Simulation summary

r2SCAN+rVV10 with HSE06 band edges + a hydrogenic model with r2SCAN's band mass gives a substitutional nitrogen impurity at the tellurium site (NTe) in α-GeTe (R3m) (best-case growth conditions for incorporation, μ_N = -1.03 eV and μ_Te = -0.08 eV with the elemental standard states as zero) (remark: not checked against measurements) an energy of formation for net charge 0 with the electron chemical potential at the VBM of 2.57 eV. r²SCAN gives the 11 O atoms (those within 4 Å of the defect) at an O vacancy (charge 0; the missing O was bonded to 3 In and 1 Ga; nearest metals In at 1.5 Å, In at 1.9 Å, Ga at 2.4 Å, In at 2.8 Å and Zn at 3.2 Å) in a-InGaZnO (In:Ga:Zn = 2:1:1) (remark: not checked against measurements; a learned potential made the glass; includes a lasting rearrangement of the glass) a site-averaged initial-state O 1s CLBE shift relative to the same sites without the defect of 0.28 eV. rev-vdW-DF2 gives the dissociation of adsorbed CH3C(C)CH3 into adsorbed CH3C(C)CH2 and H on Rh(111) a C-H separation at the saddle point for the dissociating bond of 1.54 Å, a rigid-slab imaginary frequency at the first-order saddle point, given as a positive number of 869 cm⁻¹, a Q_ads^TS (Bader, net) of -0.26 e and an E_ZPE(TS) − E_ZPE(IS) of -0.14 eV. LAK on r2SCAN geometries gives an O atom (bonded to 1 Ga and 2 Zn at 1.82 to 1.94 Å) in amorphous InGaZnO4 of low density (5.53 g/cm³) (defect-free, quenched sample 6) (remark: such values missed their lab check; a learned potential made the glass) an oxygen-17 quadrupolar coupling C_Q of 4.28 MHz. LDA predicts that rock salt-type AlN:Gd (25% of cations) (fully relaxed, single Al36Gd12N48 SQS) (remark: the same calculation in r2SCAN+rVV10 missed its lab check) has an energy difference from the wurtzite phase, E − E_wurtzite of 309.7 meV per formula unit. GGA-PBEsol gives (La + V)-doped rutile TiO2 (8-f.u. cell, Ti sites substituted with 1 La and 1 V) (lowest-energy configuration in the search, zero-stress geometry, symmetry P1, a ≤ b along the parent rutile axes) (remark: not checked against measurements; the rutile cell is partly reconstructed; undoped rutile TiO2 comes out much too soft; includes local shifts around the defects) an average Ti polar off-centering along a of 0.046 Å, an average b-axis polar displacement of titanium atoms of 0.042 Å and an average polar shift of Ti in the c direction of 0.044 Å. HSE gives interstitial C near the interface of SiO2 on 4H-SiC(11-20) (4.7 Å into the amorphous SiO2 from interface 1, bonded to 2 O + 1 Si at charge +2, bonded to 1 O + 2 Si at charge -2) (remark: one site in one model; includes a wider rearrangement of the stack; not converged with the cell's size; this method missed its lab check) a (+2/0) charge transition level above the VBM of 4H-SiC of 1.52 eV, a +2/0 charge-transition level with respect to the 4H-SiC CBM, positive below it of 1.61 eV, a thermodynamic transition level ε(+2/0) relative to the valence band maximum of amorphous SiO2 of 3.82 eV, a trap level (+2/0) below EC of a-SiO2 of 3.65 eV, a (0/-1) charge transition level above the VBM of 4H-SiC of 2.59 eV and a 0/-1 charge-transition level with respect to the 4H-SiC CBM, positive below it of 0.55 eV. r2SCAN-D4//ωB97X-D3(BJ) predicts that the gas-phase electron–RuOBr2 collision process yielding the RuBr2⁺ fragment ion, a neutral O atom and 2 free electrons (remark: not checked against measurements; a ground state's spin is unsure) has a minimum energy thermochemically required for the reaction at 0 K of 13.69 eV.